First-principles data

Within r²SCAN+rVV10, Ga4SiS4 (I-4) is found to have a formation energy of -0.65 eV per atom.
Within r²SCAN+rVV10, KSe4TaTl2 (I-42m, tetragonal) is found to have a formation energy of -0.89 eV per atom.
Within DFT (r2SCAN), Mg3ZrN3F (Pm-3m) is found to have a net magnetic moment of 0.00 μB per atom.
BiN (P63/mmc) was studied in DFT (r2SCAN), where its net magnetic moment equals 0.00 μB per atom.
LaYIO6Cl (P2/c) was studied in DFT (r2SCAN), where its calculated band gap equals 3.31 eV.
Li2Si4O9 (lithium tetrasilicate) (R3, rhombohedral) was studied in r²SCAN+rVV10, where its lowest optical vibration at Γ equals 98 cm⁻¹ and its highest vibration at Γ, with the longitudinal shift equals 1201 cm⁻¹.
Within DFT (r2SCAN), Na2PdSb (F-43m, cubic) is found to have a formation energy of -0.40 eV per atom.
Within DFT (r2SCAN), O7SbSm3 (Amm2, orthorhombic) is found to have a largest coupling of a longitudinal thickness vibration of 30.4 %, a largest longitudinal piezoelectric strain coefficient of 41.6 pC/N, a largest longitudinal piezoelectric stress coefficient of 3.46 C/m², a largest transverse coefficient e31,f of a clamped film of 3.03 C/m², a largest longitudinal piezoelectric voltage coefficient of 109.6 mV m/N and a largest harvesting figure e31,f²/ε of 27.7 GPa.
Within DFT (r2SCAN), In2LiTcTi2 (P4/mmm, tetragonal) is found to have a formation energy of -0.40 eV per atom.
AlPtZr (Pnma, orthorhombic) was studied in DFT (r2SCAN), where its net magnetic moment equals 0.00 μB per atom.
Ti2W4Tc (Amm2) was studied in DFT (r2SCAN), where its density equals 14.17 g/cm³, its energy above competing phases equals 29 meV/atom, its cohesive energy equals 6.98 eV/atom and its states at Fermi level equals 0.57 per eV per atom.
Within DFT (r2SCAN), CeO6Th2 (Immm, orthorhombic) is found to have a share of the lattice thermal conductivity that is tunnelling between modes in r2SCAN at 300 K of 7 %, a ratio of the best direction's lattice thermal conductivity to the worst's at 300 K by the Boltzmann equation in r2SCAN of 1.13, a lattice thermal conductivity in its worst direction at 300 K by the Boltzmann equation in r2SCAN of 9.12 W/(m K), a mean width of the phonons, as a share of their frequency, in r2SCAN at 300 K of 2.2 %, a lattice thermal conductivity in its best direction at 300 K by the Boltzmann equation in r2SCAN of 10.29 W/(m K) and a free path beyond which half of the heat is carried at 300 K by the Boltzmann equation in r2SCAN of 20.7 nm.
Cl6Li2Te (P-31m, trigonal) was studied in DFT (r2SCAN), where its net magnetic moment equals 0.00 μB per atom.
Within hybrid DFT (HSE06), GeHg3S4Se (P1, triclinic) is found to have a calculated least direct gap of 1.75 eV.
Al2Ga6Sr (P4/mmm, tetragonal) was studied in r²SCAN+rVV10, where its net magnetic moment equals 0.00 μB per atom.
BF6NO (Cm, monoclinic) was studied in BSE on r²SCAN, where its linear dichroism of the N K edge equals 22.195 Mb and its depth of the N K edge's first peak under the conduction band by the Bethe-Salpeter equation equals 7.4 eV.
Be2H2Ni5 (I-4m2, tetragonal) was studied in DFT (r2SCAN) (remark: the magnetic order is undecided), where its largest atomic moment equals 0.37 μB, its magnetisation equals 0.00 T, its size of the spin polarisation at Fermi level equals 0.0 % and its lead of parallel spins over the best other order equals -1 meV per magnetic atom.
In3NbS2 (P-6m2, hexagonal) was studied in r²SCAN+rVV10, for the best-conducting or the mean polarisation (remark: above a zero of ε1 at 4.50 eV that is too damped to count), where its energy of the lowest plasmon for the best-conducting or the mean polarisation equals 9.58 eV.
AuBe2 (Fd-3m, cubic) was studied in DFT (r2SCAN), where its net magnetic moment equals 0.00 μB per atom.
When NbO2 (α, I41/a) is measured, the formation enthalpy is -796.22 kJ/mol, or -2.7507 eV/atom (298 K). Within DFT (r2SCAN), NbO2 (niobium dioxide) (P6_3/mmc, hexagonal) is found to have a formation energy of -2.43 eV per atom.
Within r²SCAN, from the Fermi surface, Au2GaLi (P4/mmm, tetragonal) is found to have a mean plasma frequency of 7.95 eV.
Pb2ZnTeO6 (R-3) was studied in DFT (r2SCAN), where its volume equals 12.9 Å³ per atom.
Experiment gives ZnSO4 (Pnma) a formation enthalpy of -981.8 kJ/mol, or -1.696 eV/atom (298 K). Within r²SCAN+rVV10, ZnSO4 (zinc sulphate) (Cmcm, orthorhombic) is found to have a formation energy of -1.62 eV per atom.
In3SrTl (I-4m2, tetragonal) was studied in DFT (r2SCAN), where its formation energy equals -0.35 eV per atom.
Within G₀W₀@r²SCAN (with r²SCAN's spin-orbit coupling added), Zn(NH3)CN2 (Pna21) is found to have a calculated least direct gap by G0W0 with spin-orbit coupling of 5.53 eV and a calculated excess of the least direct gap over the band gap by G0W0 with spin-orbit coupling of 0.00 eV.
Ca2LaO6Sb (Pc, monoclinic) was studied in DFT (r2SCAN), where its formation energy equals -2.92 eV per atom.
Within DFT (r2SCAN), CaMg2Pt2 (I4/mmm, tetragonal) is found to have a share of sunlight that a flat surface absorbs of 41 %, a plasmonic quality −ε1/ε2 at 633 nm of 0.00, a reflectance at 633 nm of 46 %, a transmittance of daylight through a film 10 nm thick of 28 %, a contrast of the reflectance between polarisations at 633 nm of 4 points and a ratio of the second-greatest to the greatest of the three principal plasma energies of 0.63.
Cs2Pt (cesium platinide) (P6_3/mmc, hexagonal) was studied in DFT (r2SCAN), where its density equals 6.71 g/cm³ and its cohesive energy equals 2.43 eV/atom.
Cl4Cu3Rb (I222, orthorhombic) was studied in DFT (r2SCAN), where its calculated band gap equals 2.16 eV.
Within r²SCAN+rVV10 with independent particles and HSE06's gap, CuI7 (P1, triclinic) (gap: HSE06, wavelength: 589, thickness: 500) is found to have an electronic permittivity by independent particles of 10.03.
Within DFT (r2SCAN), Li2TmZn4 (P6_3/mmc, hexagonal) (remark: 4f levels left out) is found to have a calculated band gap of 0.00 eV.
Within PBE, from the optical spectrum, Cu2Zr (I4/mmm, tetragonal) (wavelength: 633, thickness: 10) is found to have a plasma energy of the free electrons of 2.77 eV.